Computed values

a-InGaZnO4 at a low density of 5.53 g/cm³, In atom (bonded to 5 O at 2.04 to 2.23 Å), defect-free, melt-quenched sample 8 by LAK on r2SCAN geometries (remark: such values missed their lab check, which had only other elements; a learned potential made the glass; the sign means little, as η is near 1) => ¹¹⁵In NQCC (C_Q) 244 MHz
amorphous oxide of In and Ga in the atomic ratio 3:1, In atom (bonded to 5 O; 3.78 Å from the defect) at interstitial H (charge +1; as a hydroxyl; nearest metals Ga at 2.4 Å, In at 2.5 Å, Ga at 2.5 Å, In at 2.5 Å and In at 2.6 Å) by LAK on r2SCAN geometries (remark: such values missed their lab check, which had only other elements; a learned potential made the glass; the structure isn't a minimum in HSE06) => ¹¹⁵In NQCC (C_Q) 184 MHz
amorphous oxide of In and Ga in the atomic ratio 1:1, In atom (bonded to 7 O; to 6 O without the defect; 3.21 Å from the defect) at interstitial H (charge +1; as a hydroxyl; nearest metals Ga at 2.4 Å, In at 2.7 Å, Ga at 3.0 Å, Ga at 3.0 Å and In at 3.1 Å) by HSE06 on r2SCAN geometries (remark: such values missed their lab check, which had only other elements; a learned potential made the glass) => ¹¹⁵In NQCC (C_Q) -191 MHz
a-In–Ga–Zn–O with cation ratio In:Ga:Zn = 5:1:3, In atom (bonded to 6 O; 3.05 Å from the defect) at interstitial H (charge +1; as a hydroxyl; nearest metals In at 2.5 Å, In at 2.5 Å, In at 3.0 Å, In at 3.0 Å and In at 3.0 Å) by LAK on r2SCAN geometries (remark: such values missed their lab check, which had only other elements; a learned potential made the glass) => ¹¹⁵In NQCC (C_Q) -204 MHz
amorphous oxide of In and Zn in the atomic ratio 5:1, In atom (bonded to 6 O at 2.04 to 2.39 Å), defect-free, melt-quenched sample 1 by HSE06 on r2SCAN geometries (remark: such values missed their lab check, which had only other elements; a learned potential made the glass; the sign means little, as η is near 1) => ¹¹⁵In NQCC (C_Q) -239 MHz
amorphous In2O3, In atom (bonded to 4 O at 2.01 to 2.06 Å), defect-free, quenched sample 4 by r2SCAN with semicore states (remark: such values missed their lab check, which had only other elements; a learned potential made the glass) => ¹¹⁵In NQCC (C_Q) 112 MHz
a-In–Ga–Zn–O with cation ratio In:Ga:Zn = 3:1:1, In atom (bonded to 5 O; 2.78 Å from the defect) at interstitial H (charge +1; as a hydroxyl; nearest metals In at 2.5 Å, Ga at 2.6 Å, In at 2.7 Å, In at 2.7 Å and In at 2.8 Å) by r2SCAN (remark: such values missed their lab check, which had only other elements; a learned potential made the glass) => ¹¹⁵In NQCC (C_Q) -331 MHz, quadrupole asymmetry parameter η 0.42
a-In–Ga–Zn–O with cation ratio In:Ga:Zn = 3:1:2, In atom (bonded to 5 O; 3.54 Å from the defect) at an O vacancy (charge 0; the missing O was bonded to 1 In, 1 Ga and 2 Zn; nearest metals Ga at 1.8 Å, Zn at 1.9 Å, Zn at 2.4 Å, In at 2.5 Å and In at 3.4 Å) by LAK on r2SCAN geometries (remark: such values missed their lab check, which had only other elements; a learned potential made the glass) => ¹¹⁵In NQCC (C_Q) 202 MHz
a-In–Ga–Zn–O with cation ratio In:Ga:Zn = 4:1:1, In atom (bonded to 5 O; 3.96 Å from the defect) at interstitial H (charge +1; as a hydroxyl; nearest metals In at 2.7 Å, In at 2.7 Å, In at 2.8 Å, In at 3.0 Å and In at 3.1 Å) by LAK on r2SCAN geometries (remark: such values missed their lab check, which had only other elements; a learned potential made the glass; the structure isn't a minimum in HSE06; includes a lasting rearrangement of the glass) => ¹¹⁵In NQCC (C_Q) 205 MHz
a-In–Ga–Zn–O with cation ratio In:Ga:Zn = 1:4:1, In atom (bonded to 6 O; 3.10 Å from the defect) at interstitial H (charge -1; as a hydroxyl; nearest metals Ga at 2.4 Å, Ga at 2.5 Å, Ga at 2.9 Å, In at 3.1 Å and Ga at 3.3 Å) by HSE06 on r2SCAN geometries (remark: such values missed their lab check, which had only other elements; a learned potential made the glass; metals trap two of the electrons, and in HSE06 such forms are almost never as stable as charge +1) => ¹¹⁵In NQCC (C_Q) 212 MHz
a-In–Ga–Zn–O with cation ratio In:Ga:Zn = 1:1:2, In atom (bonded to 6 O at 2.11 to 2.27 Å), defect-free, melt-quenched sample 4 by HSE06 on r2SCAN geometries (remark: such values missed their lab check, which had only other elements; a learned potential made the glass) => ¹¹⁵In NQCC (C_Q) -182 MHz
a-In–Ga–Zn–O with cation ratio In:Ga:Zn = 4:2:3, In atom (bonded to 4 O; 3.34 Å from the defect) at an O vacancy (charge +2; the missing O was bonded to 2 In and 2 Zn; nearest metals Zn at 2.3 Å, In at 2.5 Å, Zn at 2.6 Å, In at 3.1 Å and In at 3.3 Å) by LAK on r2SCAN geometries (remark: such values missed their lab check, which had only other elements; a learned potential made the glass) => ¹¹⁵In NQCC (C_Q) -333 MHz
amorphous oxide of In and Ga in the atomic ratio 2:1, In atom (bonded to 5 O; 2.99 Å from the defect) at interstitial H (charge -1; as H on metal; nearest metals In at 1.9 Å, In at 1.9 Å, In at 2.8 Å, In at 3.0 Å and In at 3.3 Å) by LAK on r2SCAN geometries (remark: such values missed their lab check, which had only other elements; a learned potential made the glass; usually not the lowest form at this charge; includes a lasting rearrangement of the glass) => ¹¹⁵In NQCC (C_Q) -126 MHz
amorphous oxide of In and Zn in the atomic ratio 1:1, In atom (bonded to 6 O at 2.12 to 2.41 Å), defect-free, melt-quenched sample 3 by r2SCAN (remark: such values missed their lab check, which had only other elements; a learned potential made the glass) => ¹¹⁵In NQCC (C_Q) 202 MHz, quadrupole asymmetry parameter η 0.45
a-In–Ga–Zn–O with cation ratio In:Ga:Zn = 2:2:1, In atom (with a share of the trapped electrons; neighbours O at 2.17, 2.18, 2.23, 2.27 and 2.60 Å; nearest metal Ga at 2.61 Å; 3.3 Å from the defect) at interstitial H (charge -1; as a hydroxyl; nearest metals Ga at 2.3 Å, In at 2.6 Å, In at 2.7 Å, Ga at 2.7 Å and In at 2.9 Å) by LAK on r2SCAN geometries (remark: such values missed their lab check, which had only other elements; a learned potential made the glass; the structure isn't a minimum in HSE06; metals trap two of the electrons, and in HSE06 such forms are almost never as stable as charge +1) => ¹¹⁵In NQCC (C_Q) -186 MHz, quadrupole asymmetry parameter η 0.56
a-In–Ga–Zn–O with cation ratio In:Ga:Zn = 2:1:1, In atom (bonded to 6 O; to 5 O without the defect; 3.16 Å from the defect) at interstitial H (charge -1; as H on metal; nearest metals In at 1.8 Å, Ga at 2.4 Å, In at 2.6 Å, In at 3.2 Å and Zn at 3.4 Å) by HSE06 on r2SCAN geometries (remark: such values missed their lab check, which had only other elements; a learned potential made the glass; usually not the lowest form at this charge; includes a lasting rearrangement of the glass) => ¹¹⁵In NQCC (C_Q) -153 MHz
amorphous oxide of In and Zn in the atomic ratio 1:3, In atom (bonded to 6 O; 3.69 Å from the defect) at an O vacancy holding one H (charge +1; as H on metal; the missing O was bonded to 2 In and 2 Zn; nearest metals Zn at 1.8 Å, Zn at 2.3 Å, In at 2.5 Å, In at 2.6 Å and Zn at 2.8 Å) by r2SCAN (remark: such values missed their lab check, which had only other elements; a learned potential made the glass) => ¹¹⁵In NQCC (C_Q) -155 MHz, quadrupole asymmetry parameter η 0.86